| Formula | Space group | Case | Method | Remark | Electron affinity [eV] | experiment |
|---|---|---|---|---|---|---|
| Hg2 Mg1 Se1 Te2 | I-4m2 | (100) surface, slab thickness = 9.2 Å | rSCAN | - | 4.51 | - |
| Ga2AlP3 | Imm2 | (100) surface, 3.9 Å film | DFT-PBEsol | - | 3.84 | - |
| Cl2 Nb1 S2 | C2/m | sheet, 1-layer | PBE+D3(BJ) | - | 4.00 | - |
| ordered In0.5Ga0.5S | P63mc | sheet, 1-layer | rVV10 | doubtful | 5.00 | - |
| tetragonal silver indium diselenide | - | (110) surface, slab thickness = 10.7 Å | PBEsol+D3(BJ)-ATM | - | 4.64 | - |
| corundum-type gallia | - | (0001) surface, slab thickness = 9.0 Å | DFT (LDA) | - | 4.38 | Ga2O3 (C2/m): electron affinity 4 eV (approximate) |
| lithium hexafluoroplatinate(IV) | P42/mnm | (001) surface, slab thickness = 18.3 Å | DFT (LDA) | - | 4.53 | - |
| lithium chloride | - | (110) film, thickness of about 7 Å, with substitution of the outermost Li by Cu | DFT-PBE | - | 4.10 | - |
| I2 Li4 O1 | I4/mmm | sheet, 3-layer stack | r2SCAN+rVV10 | - | 1.39 | - |
| aluminum nitride | - | (10-10) surface, slab thickness = 16.3 Å | DFT-PBEsol | - | 2.97 | AlN (P63mc): electron affinity 1.9 eV |
| ordered Cs0.75Rb0.25Br0.5I0.5 | R-3m | (10-10) surface, slab thickness = 6.0 Å | DFT-PBEsol | - | 1.73 | - |
| MgZnTe2 | P3m1 | (11-20) surface, 8.8 Å film | HSE06@PBE | - | 3.01 | - |
| ordered Sb2Se0.5Te2.5 | P2/m | sheet, 2-layer stack | PBE+D3(BJ) | - | 4.34 | - |
| gold monobromide | P42/ncm | sheet, 1-layer | PBEsol+D3(BJ) | - | 3.34 | - |
| ordered SnS0.5Se0.5 | Pmn21 | (100) surface, slab thickness = 8.2 Å | DFT-PBE | - | 4.12 | - |
| ordered Hf0.5Ti0.5S2 | P2/m | sheet, 2-layer stack | PBE+D3(BJ) | - | 5.70 | - |
| Ge1 Se1 Sn2 Te2 | P3m1 | (11-20) surface, slab thickness = 8.7 Å | DFT-PBE | - | 3.99 | - |
| cadmium(II) chloride | R-3m | sheet, 1-layer | DFT-PBE | - | 4.05 | - |
| ordered Ga0.6Al0.4As0.4Sb0.6 | R3m | (11-20) surface, slab thickness = 4.3 Å | DFT (LDA) | - | 3.95 | - |
| fluorite cadmium(II) fluoride | - | (111) surface, slab thickness = 15.9 Å | PBE0@PBE | - | 4.57 | CdF2 (fluorite, Fm-3m): electron affinity 4 eV (single crystal, photoemission yield) |
| ordered Li2S0.5Se0.5 | R-3m | (11-20) surface, slab thickness = 8.3 Å | DFT-PBE | - | 1.97 | - |
| low quartz (silicon dioxide) | - | (0001) surface, slab thickness = 10.9 Å | HSE06@PBE | - | 4.06 | SiO2 (amorphous): electron affinity 0.9 eV (300 K, approximate) |
| RbNaHI | P4mm | (110) surface, 9.2 Å film | DFT-PBE | - | 1.47 | - |
| gallium(II) sulfide | P-6m2 | sheet, 2-layer stack | HSE06@PBE | - | 3.61 | - |
| Ag1 Br1 Cl1 Na1 | R3m | (11-20) surface, slab thickness = 6.1 Å | DFT-PBEsol | - | 2.80 | - |
| anatase titania | I41/amd | (110) surface, slab thickness = 4.0 Å | DFT (LDA) | - | 4.42 | TiO2 (anatase, I41/amd): electron affinity 4.1 eV (conduction band minimum relative to vacuum) |
| tetragonal strontium titanium oxide | - | (100) surface, slab thickness = 11.1 Å | DFT-PBE | - | 3.63 | SrTiO3 (Pm-3m): electron affinity 3.9 eV |
| Fe1 H2 O2 | P-3m1 | sheet, 2-layer stack | vdW-DF | - | 1.49 | - |
| Al2 C1 S1 | R3m | (11-20) surface, slab thickness = 3.5 Å | DFT (r2SCAN) | - | 2.80 | - |
| Mg1 Pb2 Se1 Te2 | I4mm | (110) surface, slab thickness = 12.6 Å | HSE06@PBE | - | 3.69 | - |
| InGaO3 (indium gallium oxide) | R-3 | (0001) surface, slab thickness = 4.7 Å | DFT-PBEsol | - | 4.02 | - |
| GaAl4P4As | R3m | (11-20) surface, 3.9 Å film | hybrid DFT (HSE06) | - | 3.47 | - |